Calculated properties

Cd4Zn4S7Se [P3m1], Cu substituting for Zn (site 3 of 4), 1 in 12; PBEsol (remark: doubtful); net spin magnetic moment per cell: 0.469 μB; largest on-site spin moment: 0.154 μB
tetragonal WO$_3$ [P4/nmm, tetragonal], Fe incorporated on the W sublattice, x_Fe = 25%; PBEsol+U; net spin magnetic moment per cell: 3.928 μB; largest on-site spin moment: 1.964 μB
6H-TiBaO$_3$, Na incorporated on the Ba sublattice (site 1 of 2), site fraction 1/6; r2SCAN (remark: doubtful: the cell isn't fully relaxed); net spin magnetic moment per cell: 1 μB; largest on-site spin moment: 0.332 μB
In$_2$RaP$_2$ [P6$_3$/mmc, hexagonal], Cd incorporated on the In sublattice, site fraction 1/12; HSE06 (remark: doubtful); net spin magnetic moment per cell: 0.500 μB; largest on-site spin moment: 0.080 μB
wolframite-type MoNiO$_4$, Ir incorporated on the Ni sublattice, site fraction 1/4; mBEEF (remark: not the ground state); net spin magnetic moment per cell: 5 μB; largest on-site spin moment: 1.600 μB
V$_3$SrO$_7$ [Pmmn, orthorhombic], Cl incorporated on the O sublattice (2-fold site), x_Cl = 7.14%; r2SCAN+rVV10 (remark: doubtful: it relaxed to a cell whose proportions differ from the given one's by over 8%); net spin magnetic moment per cell: 7 μB; largest on-site spin moment: 1.603 μB
palmierite-type V$_2$Sr$_3$O$_8$, Zn incorporated on the vanadium sublattice, site fraction 1/4; r2SCAN+rVV10; net spin magnetic moment per cell: 3 μB; largest on-site spin moment: 0.651 μB
Cd6SSe2Te3 [Pmm2], Sb substituting for Se, 1 in 4; mBEEF (remark: doubtful: the moment doesn't fit the electron count, so bands are partly filled on this k-mesh); net spin magnetic moment per cell: 0.669 μB; largest on-site spin moment: 0.153 μB
RhLiNa$_2$Cl$_6$ [R3, rhombohedral], neutral Rh self-interstitial, 30 atoms per supercell; r2SCAN+D3(BJ)-ATM; net spin magnetic moment per cell: 1 μB; largest on-site spin moment: 1.503 μB
wurtzite ZnSe [P6$_3$mc, hexagonal], Fe incorporated on the Zn sublattice, x_Fe = 25%; r2SCAN+rVV10; net spin magnetic moment per cell: 4 μB; largest on-site spin moment: 3.502 μB
Sr2OsH6 [Fm-3m], Na substituting for Sr, 1 in 8; LDA; net spin magnetic moment per cell: 0.996 μB; largest on-site spin moment: 0.225 μB
Fe2NiAl3 [P4/mmm], Pb substituting for Al (next to 6 Al and 8 Fe), 1 in 12; HSE06 (remark: doubtful); net spin magnetic moment per cell: 3.378 μB
hexagonal InYO$_3$ [P6$_3$cm, hexagonal], Pb incorporated on the Y sublattice (site 2 of 2), site fraction 1/6; HLE17; net spin magnetic moment per cell: 1.011 μB; largest on-site spin moment: 0.237 μB
Sc$_4$C$_3$ [I-43d, cubic], As incorporated on the C sublattice, site fraction 1/12; PBEsol (remark: doubtful); net spin magnetic moment per cell: 0.240 μB; largest on-site spin moment: 0.019 μB
AlRuCrHf [F-43m, cubic], Ti incorporated on the Cr sublattice, site fraction 1/8; GAM; net spin magnetic moment per cell: 22 μB; largest on-site spin moment: 3.089 μB
SnZnSc$_2$N$_4$ [Pm, monoclinic], neutral N monovacancy (next to 3 Sc and 1 Sn), 32 atoms per supercell; LDA (remark: doubtful: the moment doesn't fit the electron count, so bands are partly filled on this k-mesh); net spin magnetic moment per cell: 0.778 μB; largest on-site spin moment: 0.119 μB